Calculated properties

| crystal | space group | case | method | result |
|---|---|---|---|---|
| ordered Hg0.4Zn0.6Te | Cm | Al substituting for Hg (site 1 of 2), 1 in 6 | HSE06 | theoretical widest gap near the Fermi level 1.179 eV; theoretical gap between filled and empty levels 0.000 eV |
| cobalt nickel silicide (Co2NiSi3) | - | film with its surfaces parallel to the (11-20) planes, about 8 Å thick ({110} on the underlying cubic axes) | PBEsol | work function 4.90 eV |
| intermetallic MgPdGa | Pnma | - | r²SCAN | lattice constant a 5.848 Å; lattice constant b 4.177 Å; lattice constant c 8.079 Å; density 6.746 g/cm³; mean distance to the nearest neighbour 2.598 Å; shortest distance between two atoms 2.525 Å |
| Hf2Ti2S5Se3 | Pm | Cl substituting for Se (site 1 of 3), 1 in 6 | HSE06+D3(BJ) | theoretical gap between filled and empty levels 0.000 eV |